DFT results

Formula & Case & Theory & Remark & ¹¹⁵In quadrupolar coupling constant C_Q [MHz] \\
\hline
amorphous InGaZnO4 quenched at 270 K/ps & In atom (bonded to 5 O; 3.56 Å from the defect) at an O vacancy (charge +2; the missing O was bonded to 1 In, 1 Ga and 2 Zn; nearest metals In at 2.2 Å, Ga at 2.4 Å, Zn at 2.4 Å, Zn at 2.5 Å and In at 3.6 Å) & HSE06 on r2SCAN geometries & such values missed their lab check, which had only other elements; a learned potential made the glass & 199 \\